We ran r2SCAN meta-GGA on CdPbF6 (R-3) (+3% biaxial strain in the (0001) plane, other dimensions held) and found that its mean nearest-neighbor separation is 2.097 Å, its shortest F–neighbor distance in the first coordination shell is 2.079 Å and its maximum first-shell F–neighbour separation r$_{max}$ is 2.226 Å.